Computed values

With r2SCAN ΔSCF on r2SCAN+rVV10 geometries, we obtain for a C atom (in C4H8O; bonded to 2 H and 2 C; one of 2 alike) of reacted butanal (turned into C4H9O2 (with OH from the slab, on Si)) on OH-terminated α-cristobalite SiO2(101) bearing 4.9 single Si–OH groups per square nanometer (θ = 0.61 nm⁻²) (remark: its lab check passed, but had no case like this; other products may be lower) a BE(C 1s) relative to E_vac of the surface prior to adsorption (single-line experimental calibration) of 290.14 eV.